DFT results

MnRu<sub>5</sub>Ir<sub>6</sub> (Cmmm) / r2SCAN / largest sphere-integrated spin magnetic moment 3.56 μ_B